Computed values

We ran r2SCAN on PbBiO2Br (Cmcm) and found that its effective mass of electrons along the crystallographic c axis is 0.25 m_e, its electron effective mass along a is 0.27 m_e and its electron m* (∥ b) is 0.73 m_e.
When monoclinic Li2Cr2TiS6 (C2/m, no. 12) is calculated with r2SCAN, the electron m* (∥ b) is 2.3 m_e, the conduction-band effective mass 4° off the bc-plane normal is 2.8 m_e and the electron effective mass m_e* at 4° from c is 6.6 m_e.
We ran r²SCAN+rVV10 on trigonal KYMgBr6 (P-31c, no. 163) and found that its in-plane (ab) electron effective mass is 2.2 m_e and its effective mass of electrons along the crystallographic c axis is 8.7 m_e.
When monoclinic NaTi2I6 (C2, no. 5) is calculated with r²SCAN+U+rVV10, the conduction-band effective mass at 16° from the a axis is 2.6 m_e, the electron m* (∥ b) is 2.6 m_e and the m_e* (16° from c*) is 8.9 m_e.
When hexagonal SrYSi4N7 (P6_3mc, no. 186) is calculated with r2SCAN, the in-plane (ab) electron effective mass is 0.44 m_e and the effective mass of electrons along the crystallographic c axis is 0.61 m_e.
When Cs2NaVO4 (P21/m) is calculated with r2SCAN, the m_e* at 8° from [101] is 2.9 m_e, the electron m* (∥ b) is 3.4 m_e and the m_e* at 9° from [10−1] is 4.5 m_e.
We ran r²SCAN+rVV10 on triclinic Cs2Se4S (P-1, no. 2) and found that its m_e* at 2° from [011] is 0.26 m_e, its m_e* at 10° from [110] is 1.1 m_e and its m_e* at 19° from [1−11] is 3.2 m_e.
We ran r²SCAN+rVV10 on triclinic (O2)BiF6 (P-1, no. 2) and found that its m_e* at 14° from [01−1] is 30 m_e and its conduction-band effective mass 11° off the bc-plane normal is 48 m_e.
When orthorhombic C6H6FN (Pca2_1, no. 29) is calculated with r²SCAN+rVV10, the effective mass of electrons along the crystallographic c axis is 0.98 m_e, the electron m* (∥ b) is 1.5 m_e and the electron effective mass along a is 4.1 m_e.
We ran r²SCAN+rVV10 on monoclinic Bi3AuS5 (C2/m, no. 12) and found that its electron m* (∥ b) is 0.20 m_e, its m_e* at 19° from [101] is 0.30 m_e and its m_e* at 11° from [10−1] is 1.3 m_e.
We ran r²SCAN+U on monoclinic Ba3Ce2O6 (C2/m, no. 12) and found that its electron effective mass m_e* at 3° from c is 1.5 m_e, its electron m* (∥ b) is 1.5 m_e and its conduction-band effective mass 3° off the bc-plane normal is 7.5 m_e.
When triclinic Ca9Y3Co4O24 (P1, no. 1) is calculated with r²SCAN+U, the m_e* at 10° from [1−10] is 22 m_e and the m_e* at 9° from [11−1] is 40 m_e.
When triclinic C3H4N3ORbS3 (P-1, no. 2) is calculated with r²SCAN+rVV10, the electron effective mass along [10−1] is 0.88 m_e and the conduction-band effective mass at 24° from the a axis is 6.3 m_e.
We ran r²SCAN+rVV10 on AuAlSe2 (Ibam) and found that its electron m* (∥ b) is 0.27 m_e, its electron effective mass along a is 0.30 m_e and its effective mass of electrons along the crystallographic c axis is 0.42 m_e.
We ran r²SCAN+rVV10 on triclinic C10H8Cl3NOS (P-1, no. 2) and found that its conduction-band effective mass 27° off the bc-plane normal is 1.9 m_e, its m_e* at 8° from [1−1−1] is 3.4 m_e and its m_e* at 10° from [01−1] is 26 m_e.
We ran r2SCAN on MgGaF5 (Immm) and found that its electron effective mass along a is 0.50 m_e, its electron m* (∥ b) is 0.52 m_e and its effective mass of electrons along the crystallographic c axis is 0.57 m_e.